First-principles data

Compound; Symmetry; Method; Remark; E_mix (ref. In5GaSe6 and Al5GaSe6, both Cm) [meV per atom]
GaIn4AlSe6; Cm; LDA; doubtful: it includes the strain energy of another functional's geometry; -0.911